DFT results

InGaZnO4 in the amorphous phase, Zn atom (neighbours O at 1.97, 2.05 and 2.18 Å; H at 1.72 and 1.77 Å; nearest metal Zn at 2.69 Å; 1.7 Å from the defect) at an O vacancy holding two H (charge 0; as two H on metals; the missing O was bonded to 1 Ga and 3 Zn; nearest metals Zn at 1.7 Å, Zn at 1.9 Å, Zn at 2.5 Å, Ga at 3.1 Å and In at 3.4 Å) by r²SCAN (remark: such values missed their lab check; a learned potential made the glass; the sign means little, as η is near 1) → ⁶⁷Zn quadrupolar coupling constant C_Q 11.0 MHz, quadrupolar asymmetry 0.95
amorphous Ga-Zn oxide (Ga:Zn = 1:5), Zn atom (neighbours O at 1.93, 1.99, 2.02 and 2.05 Å; nearest metal Zn at 2.96 Å; 2.33 Å from the defect) at interstitial H (charge +1; as a hydroxyl; nearest metals Zn at 2.3 Å, Zn at 2.4 Å, Zn at 2.5 Å, Zn at 2.7 Å and Zn at 2.7 Å) by r²SCAN (remark: such values missed their lab check; a learned potential made the glass; includes a lasting rearrangement of the glass) → ⁶⁷Zn quadrupolar coupling constant C_Q 32.6 MHz, quadrupolar asymmetry 0.30
amorphous In-Ga-Zn oxide (In:Ga:Zn = 1:3:6), Zn atom (bonded to 4 O; 3.79 Å from the defect) at interstitial H (charge -1; as H on metal; nearest metals Ga at 1.6 Å, Zn at 2.1 Å, In at 2.7 Å, Zn at 3.2 Å and Ga at 3.3 Å) by HSE06 on r2SCAN geometries (remark: such values missed their lab check; a learned potential made the glass; usually not the lowest form at this charge; includes a lasting rearrangement of the glass) → ⁶⁷Zn quadrupolar coupling constant C_Q 24.0 MHz
a-In–Ga–Zn–O with cation ratio In:Ga:Zn = 1:1:2, Zn atom (bonded to 4 O; 3.39 Å from the defect) at an O vacancy holding one H (charge +1; as H on metal; the missing O was bonded to 1 In, 1 Ga and 2 Zn; nearest metals Zn at 1.6 Å, In at 2.0 Å, Ga at 2.5 Å, Zn at 3.1 Å and Zn at 3.3 Å) by LAK on r2SCAN geometries (remark: such values missed their lab check; a learned potential made the glass; includes a lasting rearrangement of the glass) → ⁶⁷Zn quadrupolar coupling constant C_Q 25.7 MHz
amorphous ternary oxide containing indium and zinc in a mole ratio of 1 to 3, Zn atom (bonded to 4 O at 1.93 to 1.98 Å) (the higher in coupling of 2 such), quenched structure 2, no defects by r²SCAN (remark: such values missed their lab check; a learned potential made the glass) → ⁶⁷Zn quadrupolar coupling constant C_Q 8.1 MHz, quadrupolar asymmetry 0.39
a-In–Ga–Zn–O with cation ratio In:Ga:Zn = 5:1:6, Zn atom (bonded to 4 O at 1.90 to 2.03 Å), quenched structure 3, no defects by r²SCAN (remark: such values missed their lab check; a learned potential made the glass) → ⁶⁷Zn quadrupolar coupling constant C_Q -19.2 MHz, quadrupolar asymmetry 0.69